Calculated properties

SevenNet-l3i5 (machine-learned potential) predicts that CrB-type calcium monosilicide in No. 63 (-2% axial strain in the [010] direction) has a strain energy of 2.573 meV per atom and an applied uniaxial stress (σ > 0 for tension) of -1.762 GPa.
PBE+D3(BJ) gives Ni1 O4 Pt1 in No. 12 (biaxial ε∥ = -3%, (100) plane) a strain energy of 25.36 meV per atom and an average of the two in-plane principal stresses (tension taken as positive) of -12.19 GPa.
MACE-MPA-0 (machine-learned potential) predicts that Dy1 Hf2 Zr1 in No. 25 (strained +4.5% in shear between [010] and [100]) has a strain energy of 6.563 meV per atom and a shear stress component of 1.901 GPa.
PBEsol gives Mo1 O9 W2 in No. 164 (biaxial ε∥ = +2.4%, (11-20) plane) a strain energy of 17.81 meV per atom and an average of the two in-plane principal stresses (tension taken as positive) of 8.731 GPa.
PET-MAD-S 1.6 (machine-learned potential) predicts that cementite-type nickel carbide (+3.6% axial strain in the [001] direction) has a strain energy of 7.890 meV per atom and an applied uniaxial stress (σ > 0 for tension) of 7.717 GPa.
PET-OMat-S (machine-learned potential) predicts that 51R-silicon carbide (biaxial ε∥ = +3%, (0001) plane) has a strain energy of 31.05 meV per atom and an average of the two in-plane principal stresses (tension taken as positive) of 14.82 GPa.
MACE-MPA-0 (machine-learned potential) predicts that C4 Ti2 W1 Zr1 in No. 166 ((0001) biaxial strain, ε∥ = +3%, ε⊥ = 0) has a strain energy of 34.18 meV per atom and an average of the two in-plane principal stresses (tension taken as positive) of 15.58 GPa.
SevenNet-0 (machine-learned potential) predicts that Ge6 Si5 Sn1 in No. 25 (-1.5% axial strain in the [010] direction) has a strain energy of 1.131 meV per atom and an applied uniaxial stress (σ > 0 for tension) of -1.067 GPa.
SevenNet-l3i5 (machine-learned potential) gives ScInAlN3 in C2/m (-3.6% biaxial strain in the (100) plane, other dimensions held) a strain energy of 40.90 meV per atom and an average of the two in-plane principal stresses (tension taken as positive) of -17.95 GPa.
LDA predicts that P2 Pb1 Sn1 in No. 160 (biaxial ε∥ = +1.5%, (0001) plane) has a strain energy of 3.708 meV per atom and an average of the two in-plane principal stresses (tension taken as positive) of 1.292 GPa.
CHGNet 0.3.0 (machine-learned potential) predicts that Zr3CN2 in Immm (-2% uniaxial strain along [001]) has a strain energy of 2.862 meV per atom and an applied uniaxial stress (σ > 0 for tension) of -3.767 GPa.
EAM (force field) gives Co1 Fe2 Pt1 in No. 25 (biaxial ε∥ = +0.8%, (001) plane) (remark: doubtful: it relaxed to a cell whose proportions differ from the given one's by over 8%) a strain energy of 0.917 meV per atom and an average of the two in-plane principal stresses (tension taken as positive) of 1.574 GPa.
PBEsol predicts that FeSeS in Pmn21 (-1.2% biaxial strain in the (100) plane) has a strain energy of 4.729 meV per atom and an average of the two in-plane principal stresses (tension taken as positive) of -4.219 GPa.
MACE-MPA-0 (machine-learned potential) predicts that Nb1 O6 Ru1 Sr2 in No. 12 (biaxial ε∥ = -0.8%, (001) plane) has a strain energy of 1.075 meV per atom and an average of the two in-plane principal stresses (tension taken as positive) of -1.647 GPa.
PBEsol predicts that Al1 In3 O6 in No. 146 (+1.5% strain along [1-100], no Poisson relaxation) has a strain energy of 2.273 meV per atom and an applied uniaxial stress (σ > 0 for tension) of 4.604 GPa.
PET-MAD-S 1.6 (machine-learned potential) predicts that C4 Hf3 Zr1 in No. 65 (+3% axial strain in the [100] direction) has a strain energy of 13.16 meV per atom and an applied uniaxial stress (σ > 0 for tension) of 11.00 GPa.